Computed values

| compound | case | method | remark | energy of the initial state with respect to the neutral site plus free H2 [eV] | apparent activation energy relative to the separated neutral site and gas-phase H2 [eV] | relative energy of the final state (zero: separated neutral site and H2 gas molecule) [eV] |
|---|---|---|---|---|---|---|
| HfSiO4/Si(001) interface with a nearby oxygen vacancy | 0.4 Å into the amorphous HfSiO4 from interface 1, the upper (001) face of Si against HfSiO4, total charge 0, reaction: the O vacancy + H2 → 2 H on its cations | r2SCAN+rVV10 | one path at one site in one model; not checked against measurements | 0.37 | 1.12 | 0.15 |